DFT results

r2SCAN+rVV10 run on amorphous InGaZnO4 with 6.9 OH per nm², band of the antisymmetric C-H stretch of CH2 bonded to C and N (2 modes per cell) at the reacting site before the step O-SiH2(NEt2)* + H2O → O-SiH2(OH)* + HNEt2 (earlier: SiH2(NEt2)2 binds at O-H and loses NEt2 as HNEt2), 1.2 nm² cell (remark: one small patch, and a learned potential made the glass) finished: mean length of the stretching bonds = 1.096 Å, Cartesian force constant between the bond's two atoms (along the bond) = 28.9 eV/Å²
PBEsol on HSE06 geometries run on β-gallium oxide, (Zn_Ga–C_O) defect complex, charge 0, spin 1/2, on the Ga site with 4 O at a mean 1.84 Å and the O site with 3 Ga at a mean 1.87 Å, about C1 symmetry, nucleus: Ga with 4 O at 1.80 to 2.00 Å, 2.8 Å from the atom with the most spin (remark: the isotropic part lacks core polarization) finished: isotropic ⁶⁹Ga hyperfine coupling a = 103 MHz, axial ⁶⁹Ga hyperfine coupling b (A∥ = a + 2b) = 7.23 MHz
rev-vdW-DF2 run on gaseous NiC16H40O8Sb2, the monomer of Ni2(C8H20O4Sb)4, from the crystal with space group P-1, 1 formula unit per primitive cell finished: dipole moment = 2.23 D
DD-PBE0 on HSE06 geometries run on monoclinic ZrO2 in P21/c, Ta on Zr's site next to interstitial H, charge -1, spin 1/2, about C1 symmetry, nucleus: Zr with 7 O at 2.07 to 2.26 Å, 3.53 Å from the atom with the most spin finished: net spin on the atom (in its Voronoi cell) = 0.010 electrons
r2SCAN+rVV10 run on slab of Pca2_1 Hf₀.₅Zr₀.₅O₂(001) in contact on both sides with the Si face of short-circuited CoSi₂(001) electrodes, 8 cation planes thick, ordered alloy, fluorite-type CoSi2 strained to fit the film, abrupt single-domain model, polarization counted from cubic fluorite, with 1 O added for each outermost cation at its top interface, polarized away from the top interface, planes counted from the interface that the polarization points away from (remark: not checked against measurements; the electrode is strained by up to 5.1%) finished: mean cation Bader charge in cation plane 7 = 2.66 e, mean cation Bader charge in cation plane 8 = 2.30 e
RPBE//rev-vdW-DF2 run on reaction CNH2* → NH2* + C* on Al-terminated D023-ZrAl3(110) (remark: not checked against measurements) finished: reaction energy (each species adsorbed separately) = -0.96 eV
ωB97M-V/C-PCM//B3LYP-D4 with no outer waters and a literature proton hydration energy run on dissociation of [In(C₃H₄N₂)₂(H₂O)₄]³⁺ into [In(C₃H₄N₂)₂(OH)(H₂O)₃]²⁺ and H⁺ in water, ligand, in any protonation state: pyrazole (remark: the same calculation in ωB97M-V/SMD missed its lab check) finished: pKa at 25 °C = -6.6
r2SCAN on r2SCAN+rVV10 geometries run on half-monolayer (2×1) phase of O in triply coordinated sites on W(110), surface W atom (bonded to O and 10 W, and to Cl of the adsorbate; 1.1 Å below the adsorbate-free surface's top heavy atom; one of 4 alike) beside the adsorbed product of the step TiCl4 → TiCl3* + Cl*, coverage 0.88 per nm² (remark: the product may have lower forms) finished: Bader charge of W (ground state) = 0.33 e, Bader charge of W (with the core hole, counting its charge) = -0.23 e, range of the initial-state W 4f7/2 shifts over the like atoms (highest less lowest) = 0.26 eV
ωB97M-V/C-PCM//B3LYP-D4 run on hydrolysis of the Si–H bond of SiH₂(OH)-H in water, 3 further explicit waters, in pure water, associative path (remark: this method missed its lab check; the change with temperature is unreliable) finished: log10 of the Eyring rate per bond in s⁻¹ (80 °C, in pure water) = -4.8, log10 of the Eyring rate per bond in s⁻¹ (160 °C, in pure water) = -3.0
DFT (r2SCAN) run on amorphous In-Zn oxide (In:Zn = 1:5), Zn atom (bonded to 4 O; 3.19 Å from the defect) at an O vacancy holding one H (charge -1; as H on metal; the missing O was bonded to 2 In and 2 Zn; nearest metals Zn at 1.8 Å, In at 2.3 Å, In at 2.4 Å, Zn at 2.7 Å and Zn at 3.6 Å) (remark: such values missed their lab check; a learned potential made the glass; it may ionize in a larger cell; metals trap two of the electrons, and in HSE06 such forms are almost never as stable as charge +1) finished: quadrupole coupling C_Q of ⁶⁷Zn = -18.1 MHz, field-gradient asymmetry η = 0.46
r2SCAN+rVV10//rev-vdW-DF2 run on elementary step Zn(C₂H₅)* → Zn* + C₂H₅* on the (111) surface of platinum (remark: this method puts whole depositions too far uphill) finished: reaction energy (each species adsorbed separately) = -0.40 eV
TASK on r2SCAN geometries run on Zn₂SnO₄ (P₄₁₂₂) with 25% of the Sn sites occupied by Sb (3.1×10²¹ cm⁻³), periodic array of neutral dopants, at the undoped r2SCAN lattice, no spin-orbit coupling (remark: not checked against measurements) finished: Fermi level above the conduction band edge = 1.611 eV
r2SCAN+rVV10 run on α-cristobalite SiO₂(101) surface with 4.9 single silanols/nm², etch step (*O)SiF3 + HF(g) + NH3(g) → *OH + NH3(g) + SiF4(g) (HF breaking the last Si-O back bond, with NH3 as the proton's relay), 1.63 nm² cell (remark: not checked against measurements; a proton is already shared or passed in the adsorbed state) finished: co-adsorption energy of both molecules before reaction (negative if bound) = -1.87 eV
DFT (r2SCAN) run on aluminum nitride, point defect S_N, net spin 0 μB at charge +1 and 1 μB at charge 0 (remark: from an extrapolated curve; such values missed their lab check) finished: relaxation energy (charge 0, from the geometry of charge +1) = 1.21 eV, Huang Rhys factor (charge 0, from the geometry of charge +1) = 21
ωB97X-D3(BJ) run on the gas-phase insertion SiCl(CH3)3 + SiF2 → CH3Si(CH3)2SiClF2 finished: reaction entropy at 298 K and 1 bar = -158.1 J/(mol K), zero-point contribution to the reaction enthalpy = 7.1 kJ/mol
LAK with a full core hole on r2SCAN geometries run on amorphous In-Ga-Zn oxide (In:Ga:Zn = 3:1:1), O atom (of a hydroxyl; neighbours In at 2.18 Å (which has 6 O), In at 2.23 Å (5 O), In at 2.32 Å (5 O); H at 0.998 Å; 1.0 Å from the defect) at interstitial H (charge +1; as a hydroxyl; nearest metals In at 2.6 Å, Ga at 2.7 Å, In at 2.7 Å, In at 2.9 Å and In at 3.0 Å), 1 eV broadening, energy scale calibrated to ZnO's measured peak (remark: such values missed their lab check; a learned potential made the glass) finished: onset of the O K-edge absorption (where the cross-section reaches 0.25 Mb) = 533.33 eV, centroid of the O K-edge absorption (over 528 to 548 eV) = 539.52 eV, peak energy of the O K-edge absorption (1st of 2 peaks) = 534.6 eV, peak energy of the O K-edge absorption (2nd of 2 peaks) = 539.6 eV